Task: estimate the optB88-vdW//rev-vdW-DF2 result for the elementary step RhI₃* + * → RhI₂* + I* on Rh(111) (remark: this method puts whole depositions too far uphill).
Answer: surface reaction energy ΔE, each adsorbate in its own cell -0.05 eV